Computed values

With vdW-DF, we obtain for a (10-10) slab of N1 O2 Zr8 (ca. 12 Å thick, in the ordered crystal's own setting) an electronic density of states near the Fermi level (within about 0.2 eV) of 0.946 states/eV per atom.
Calculations on an Au1 Bi1 Mg2 Pd4(11-20) slab [R-3m] (11.3 Å thick) with HSE12s yield an electronic density of states near the Fermi level (within about 0.2 eV) of 0.333 states/eV per atom.
With r²SCAN, we obtain for an Al3 Ir2 Rh1 Zr3(10-10) slab [P-62m] (12.2 Å thick) an electronic density of states near the Fermi level (within about 0.2 eV) of 0.681 states/eV per atom.
With r2SCAN+rVV10, we obtain for C3 Cr2 N1 Ti2 [R-3m] an electronic density of states near the Fermi level (within about 0.2 eV) of 0.438 states/eV per atom.
Calculations on a (111)-oriented surface of tricopper silicide (Cu₃Si) [Pm-3m] (10.4 Å thick) with r2SCAN+rVV10 yield an electronic density of states near the Fermi level (within about 0.2 eV) of 0.353 states/eV per atom.
Calculations on the (010) surface of Sr2AgGa [Amm2] (6.8 Å film) with BLYP yield an electronic density of states near the Fermi level (within about 0.2 eV) of 0.784 states/eV per atom.
Calculations on the (110) surface of VW2Ge3Si3 [I4mm] (9.1 Å film) with GGA-PBEsol yield an electronic density of states near the Fermi level (within about 0.2 eV) of 0.700 states/eV per atom.
Calculations on La2NiSn4 [Amm2] with HSE yield an electronic density of states near the Fermi level (within about 0.2 eV) of 0.355 states/eV per atom.